First-principles data

orthorhombic RuPt2 (Immm); PBE; mean atomic volume: 15.0 Å^3/atom
In2GaAl2N5 (R3m); LDA; mean atomic volume: 12.4 Å^3/atom